We ran r²SCAN with HSE06 band edges on Be on ZnS (001) (remark: this method failed a lab check: a barrier's change between two contacts on one III–V crystal; this method failed a lab check: a barrier's change between two nitrides or other such compounds on Si or Ge) and found that its φ<sub>Bn</sub> is 0.946 eV and its φ<sub>Bp</sub> is 2.41 eV.

When trirutile-type Al<sub>2</sub>TeO<sub>6</sub> is calculated with HSE06, the theoretical minimum vertical gap between the valence and conduction bands is 4.23 eV.

When triclinic Sn<sub>3</sub>Zn<sub>4</sub>CdHg<sub>3</sub>PbO<sub>16</sub> (001) (No. 1) is calculated with r2SCAN (remark: may be polar), the γ<sub>surf</sub> is 1.0 J/m2.

When Pm-3m KMgF3(100) on P63mc InN(10-10) is calculated with r²SCAN+rVV10 with HSE06 band edges, the E<sub>v</sub>(KMgF<sub>3</sub>) - E<sub>v</sub>(InN) is -4.20 eV and the E<sub>c</sub>(KMgF<sub>3</sub>) - E<sub>c</sub>(InN) is 4.91 eV.